monoclinic Si2GeN4 (space group P21/m, no. 11)
functional: PBEsol
shortest distance from Si to its first shell of neighbours: 1.732 Å
longest distance from Si to its first shell of neighbours: 1.753 Å

monoclinic ScGaO3 (space group Cm, no. 8), -2.4% equibiaxial strain in (010)
functional: r2SCAN
mean electron effective mass: 0.45 m_e

monoclinic AuIn3 (space group C2/m, no. 12), -2.25% equibiaxial strain in (001)
functional: LDA
remark: doubtful
mean Fermi velocity: 9.729 10⁵ m/s

monoclinic ordered Mg0.5Zn0.5WO4 (space group P2, no. 3)
functional: PBEsol
formation energy: -2.2 eV/atom